| formula | space group | system | method | E_vac − E_CBM [eV] | expt. |
|---|---|---|---|---|---|
| ordered Mg0.4Zn0.6S (100) | Imm2 | d_slab = 7.7 Å | HISS | 2.89 | - |
| Al2BiSbO8 (010) | Cmmm | d_slab = 9.8 Å | GGA-PBEsol | 6.86 | - |
| Rb2CdO2 (001) | Pbcn | d_slab = 9.4 Å | HSEsol | 1.57 | - |
| RbBaHgBi (110) | F-43m | d_slab = 11.9 Å | GGA-PBEsol | 2.01 | - |
| SnO (stannous oxide) | P2_12_12_1 | (010) surface plane, d_slab = 10.9 Å | sX-LDA | 3.72 | SnO (P4/nmm): electron affinity 3.8 eV (printed film about 4 nm thick, UPS) |
| In3Ga2As4Sb (11-20) | R3m | d_slab = 8.5 Å | MS0 | 3.89 | - |
| Cu2GeS2Se (010) | Imm2 | d_slab = 22.4 Å | GAM | 4.49 | - |
| MgZrO3 | R-3 | (10-11) surface, 8.8 Å film | DFT-LDA | 2.99 | - |
| ordered In0.5Ga0.5Sb (010) | Pmc2_1 | d_slab = 7.7 Å | MS2 | 4.07 | - |
| HgZn4S4Se | Imm2 | (100) surface, 7.8 Å film | MS0 | 3.99 | - |
| ZrS2Br2 | C2/m | nanosheet, 2 ML | r2SCAN+D3(BJ)-ATM | 4.57 | - |
| InP (indium(III) phosphide) | P4_2/mnm | (001) surface plane, d_slab = 14.6 Å | vdW-DF3-opt2 | 4.71 | InP (zincblende, F-43m): electron affinity 4.35 eV (300 K) |
| NaAlSe2 | I-42d | (110) surface, 4.7 Å film | PBEsol+D3 | 2.56 | - |
| W2RuSe4 (001) | P-1 | d_slab = 13.4 Å | GGA-PBEsol | 4.68 | - |
| TlHBr2 | - | (100)-cut slab, thickness t ≈ 7 Å (ordered-cell indices) | r2SCAN meta-GGA | 3.10 | - |
| Pb3O4 (lead(II,IV) oxide) | Pbam | (100) surface plane, d_slab = 13.6 Å | DFT-LDA | 5.21 | - |